Calculated properties

## bare Ir(111), surface Ir atom (bonded to 9 Ir, and to Cl and Nb of the adsorbate; 0.1 Å above the adsorbate-free surface's top heavy atom; one of 2 alike) beside intact adsorbed NbCl5, coverage 0.98 per nm²
RPBE ΔSCF on r²SCAN+rVV10 geometries results
remark: its lab check passed, but had no case like this
core-level Ir 4f7/2 binding energy (from the Fermi level, calibrated to one measured line): 60.56 eV
core-level Ir 4f7/2 binding-energy shift (relative to the substrate's own line): -0.25 eV